| Formula | Case | Method | Nearest-neighbor Cd–Si distance (4 Si atoms) [Å] | Force constant k of the Cd–Si stretch (4 nearest Si atoms) [eV/Å²] |
|---|---|---|---|---|
| 3C-SiC | point defect Cd(C), charge +1, 3 unpaired electrons | r2SCAN meta-GGA | 2.31 | 11.9 |